formula & symmetry & case & theory & remark & result \\
\hline
RhCo$_3$Te$_4$Br$_4$ & R3m & - & HISS & - & computed energy band gap 1.74 eV \\
In$_3$FeSc$_3$Ge$_2$ & P$\bar{6}$2m & - & PBEsol+DMFT & - & largest long-lived d-shell local moment in the paramagnetic state 0.555 μB; largest equal-time local magnetic moment of any d shell 1.816 μB; quasi-particle mass in units of the bare band mass 1.230 \\
Ni$_7$TaAs$_2$ (1 0 0) surface & I4/mmm & slab thickness = 5.5 Å & HSE06 hybrid DFT & - & workfunction 4.50 eV \\
Nb5As4 & I4/m & V substituting for Nb (12-fold site), 1 in 15 & r2SCAN meta-GGA & - & unit cell dimension a 9.844 angstrom; unit-cell edge length c 3.471 angstrom; mean distance between the dopant and its 12 nearest neighbours 2.833 angstrom; ΔV/V (per-atom volumes) -0.964 % \\
Co$_5$MoTi$_6$ (0 1 0) surface & Cmmm & slab thickness = 18.8 Å & r2SCAN+rVV10 & - & workfunction 4.45 eV \\
Al$_2$Zr$_3$ (1 0 0) surface & P4$_2$/mnm & slab thickness = 15.2 Å & DFT-LDA & - & workfunction 3.86 eV \\
BaTeO$_4$ (barium tellurate) & P2$_1$/c & (0 0 1) slab, slab thickness = 20.3 Å & HSE06 hybrid DFT & - & ionization potential (IP) 6.37 eV \\
2H-niobium disulfide & - & - & TPSS & - & density of states within about 0.4 eV of the Fermi energy 0.708 states/eV per atom \\
SnBr$_2$ (tin(II) bromide) & P6$_3$/m & (10$\bar{1}$0) slab, slab thickness = 14.3 Å & DFT (PBEsol) & - & ionization potential (IP) 6.01 eV \\
Si$_3$C$_2$Ge (1 0 0) surface & Pmn2$_1$ & slab thickness = 9.3 Å & HSE06 hybrid DFT & - & computed energy band gap 0.68 eV \\
Sr3Ga3N5 & P-1 & neutral Sr vacancy (site 3 of 3), 44-atom cell, from the pure elements & HSE06 hybrid DFT & - & formation energy 4.94 eV \\
V2Pd5Au & I4/mmm & - & SevenNet-0 (machine-learned potential) & not the ground state & cell volume per atom 15.3 Å3/atom \\
Ra4Mg4Sb3PH4 & P3m1 & - & PET-MAD-S 1.6 (machine-learned potential) & - & G$_{VRH}$ 17.70 GPa; aggregate Young's modulus Y (VRH) 45.64 GPa; elastic modulus C$_{11}$ 70.91 GPa; elastic modulus C$_{12}$ 28.80 GPa; elastic modulus C$_{13}$ 24.32 GPa; elastic modulus C$_{33}$ 41.90 GPa \\
Mn2Co & I41/amd & - & DFT (PBEsol) & not the ground state; doubtful & cell volume per atom 10.4 Å3/atom \\
La7Bi3N2 & I4/mmm & neutral Bi-on-La antisite (site 1 of 3), 24-atom cell & N12 & - & density of states within about 0.4 eV of the Fermi energy 0.964 states/eV per atom \\
InTa$_3$ & - & (110) film, ≈7-Å-thick layer & mBEEF & - & density of states within about 0.2 eV of the Fermi energy 0.933 states/eV per atom \\
Ti2Au2AlGa3 & Fmmm & - & DFT (PBEsol) & - & density of states within about 0.4 eV of the Fermi energy 0.480 states/eV per atom; ΔE$_{mix}$ vs. P4/mmm TiAuAl$_2$ and P4/mmm TiAuGa$_2$ 1.302 meV/atom \\
In$_4$NP$_3$ (11$\bar{2}$0) surface & P3m1 & slab thickness = 10.0 Å & PBEsol+D3 & doubtful: it includes the strain energy of another functional's geometry & E$_{surf}$ 0.65 J/m² \\
Al$_2$NP & Pmc2$_1$ & - & PET-OMAD-S+D3(BJ) (machine-learned potential) & - & G$_{VRH}$ 62.87 GPa; aggregate Young's modulus Y (VRH) 162.9 GPa; ν$_{VRH}$ 0.295; empirically predicted hardness H$_V$ 9.494 GPa; polycrystalline longitudinal elastic wave velocity v$_l$ 8.710 km/s; speed of sound (shear waves, polycrystal) 4.696 km/s \\
Al$_5$W$_2$Ti & P4/mmm & neutral Al antisite on the W site (next to 12 Al), 32-atom simulation cell, with respect to the elemental phases & N12 & doubtful: it includes the strain energy of another functional's geometry & formation energy 0.27 eV \\
Pt$_8$Y$_2$P & Cm & neutral Pt monovacancy (site 4 of 5), 33-atom simulation cell, with respect to the elemental phases & r2SCAN+SOC & doubtful: it includes the strain energy of another functional's geometry & formation energy 1.90 eV \\
Al$_3$Au$_2$IrZrHf$_2$ (0 1 0) surface & Amm2 & slab thickness = 5.8 Å & DFT (PBEsol) & - & density of states within about 0.2 eV of the Fermi energy 0.820 states/eV per atom \\
Pd2In3 & P-3m1 & Ag substituting for Pd, 1 in 12 & r2SCAN meta-GGA & - & energy of substitution 1.25 eV \\
GaAuS$_2$ (11$\bar{2}$0) surface & R$\bar{3}$m & slab thickness = 5.4 Å & optPBE-vdW & doubtful: the cell's symmetry or starting geometry may have kept it from a lower structure & computed energy band gap 1.22 eV \\